First-principles data

r2SCAN gives Ho$_{2}$O$_{2}$S (#164) (remark: 4f moments left out) a net magnetization of 0.00 μB per atom.
vdW-DF3-opt2 predicts that Sb$_{3}$Te$_{2}$ (#164) has a net magnetization of 0.00 μB per atom.
HSE06+D3 gives CuHgInTe3 (Cc) a net magnetization of 0.00 μB per atom.
r2SCAN predicts that GaNbZr (#139) has a net magnetization of 0.00 μB per atom.
r2SCAN gives Ag$_{2}$Mg$_{2}$Li (#63) a net magnetization of 0.00 μB per atom.
r2SCAN predicts that Pt2InTe3 (P-3m1) has a net magnetization of 0.00 μB per atom.
r2SCAN gives In3Sn (C2/m) a net magnetization of 0.00 μB per atom.
r2SCAN+rVV10 predicts that ScY$_{2}$S$_{3}$ (#164) has a net magnetization of 0.00 μB per atom.
r2SCAN gives Zn$_{7}$CaO$_{8}$ (#156) a net magnetization of 0.00 μB per atom.
r2SCAN+rVV10 gives CrPSe2S2 (C2/m) a net magnetization of 0.00 μB per atom.
r2SCAN gives Sr$_{3}$Ge$_{2}$N$_{2}$ (#11) a net magnetization of 0.00 μB per atom.
r2SCAN predicts that PtNi$_{15}$Ge$_{4}$ (#123) (remark: the magnetic order is undecided) has a net magnetization of 0.21 μB per atom.
HSE06 predicts that β-HgB$_{4}$O$_{7}$ has a net magnetization of 0.00 μB per atom.
r2SCAN+rVV10 predicts that SrRhBi2 (Cmcm) has a net magnetization of 0.00 μB per atom.
r2SCAN predicts that ordered Mg$_{0.25}$Cd$_{0.75}$Te (#121) has a net magnetization of 0.00 μB per atom.
r2SCAN gives TlAu$_{2}$TbAs$_{2}$ (#194) (remark: 4f moments left out) a net magnetization of 0.00 μB per atom.
r2SCAN gives Al$_{2}$Se$_{3}$ (#9) a net magnetization of 0.00 μB per atom.
B3LYP gives TaNaO$_{3}$ (#167) a net magnetization of 0.00 μB per atom.
r2SCAN gives AuY$_{2}$Te (#63) a net magnetization of 0.00 μB per atom.
HSE06 predicts that Tl$_{12}$Rb$_{2}$Te$_{7}$ (#174) has a net magnetization of 0.00 μB per atom.
r2SCAN predicts that Pt$_{3}$Sc$_{2}$Ca (#123) has a net magnetization of 0.00 μB per atom.
r2SCAN+rVV10 gives Pt$_{3}$Hf$_{2}$ (#139) a net magnetization of 0.00 μB per atom.
r2SCANh gives Mo$_{2}$ErNaO$_{8}$ (#82) (remark: 4f moments left out) a net magnetization of 0.00 μB per atom.
HSE06 gives WIn$_{2}$O$_{6}$ (#136) a net magnetization of 0.00 μB per atom.
r2SCAN+U gives Li2NiSiO4 (Pmn21) a net magnetization of 0.00 μB per atom.
PBEsol predicts that Sc$_{3}$As$_{2}$S (#71) has a net magnetization of 0.00 μB per atom.
r2SCAN predicts that ZrHfSb (#139) has a net magnetization of 0.00 μB per atom.
r2SCAN predicts that AuInAl (P4/nmm) has a net magnetization of 0.00 μB per atom.
r2SCAN+rVV10 predicts that Y4In4O11 (P1) has a net magnetization of 0.00 μB per atom.
r2SCAN+U predicts that BaCu4TiO(PO4)4 (P4212) has a net magnetization of 0.00 μB per atom.
r2SCAN gives Hg$_{6}$Si$_{2}$O$_{7}$ (#12) a net magnetization of 0.00 μB per atom.
r2SCAN predicts that ordered Sr$_{0.75}$Ca$_{0.25}$O (#65) has a net magnetization of 0.00 μB per atom.